When wurtzite AlN with B on 16.7% of the cation sites, with the dopants filling adjacent basal planes in turn (stress-free, Al40B8N48 cell, uniform polarization reversal through the layered hexagonal structure) is calculated with r²SCAN+rVV10 (remark: this method missed its lab check; real films switch at far lower fields), the E_c (intrinsic, max. path slope, forward) is 37.5 MV/cm and the intrinsic coercive field for backward switching, from the steepest slope of the energy path is 37.9 MV/cm. We ran r²SCAN+rVV10 on cation–anion codoped Pca2₁ Hf0.5Zr0.5O2 (Nb on 12.5% of cation sites, N on 6.25% of anion sites) (σ = 0, Hf14Zr14Nb4O60N4 SQS (one configuration), homogeneous P reversal through P4_2/nmc) (remark: this method missed its lab check; the tetragonal structure is distorted; real films switch at far lower fields) and found that its E_c (intrinsic, max. path slope, forward) is 12.2 MV/cm and its intrinsic coercive field for backward switching, from the steepest slope of the energy path is 14.0 MV/cm. When Hf0.5Zr0.5O2 in the polar orthorhombic phase (space group Pca2_1, No. 29) with uncompensated V_O on 1.56% of O sites ((001) film with ε_xx = ε_yy = -2% in the film plane, one Hf16Zr16O63 SQS supercell, homogeneous reversal via space group Pbcm, O atoms traversing the cation planes) is calculated with DFT (LDA) (remark: the same calculation in r2SCAN+rVV10 missed its lab check; real films switch at far lower fields), the E_c (intrinsic, max. path slope, forward) is 19.6 MV/cm and the intrinsic coercive field for backward switching, from the steepest slope of the energy path is 19.9 MV/cm. When Y-substituted wurtzite GaN (8.33% cation-site substitution) ((0001)-oriented film at +2% epitaxial strain, biaxial, one Ga44Y4N48 special quasirandom structure, uniform switching through the hexagonal layered (h-BN-type) phase) is calculated with DFT (LDA) (remark: the same calculation in r2SCAN+rVV10 missed its lab check; real films switch at far lower fields), the E_c (intrinsic, max. path slope, forward) is 34.2 MV/cm and the intrinsic coercive field for backward switching, from the steepest slope of the energy path is 34.2 MV/cm.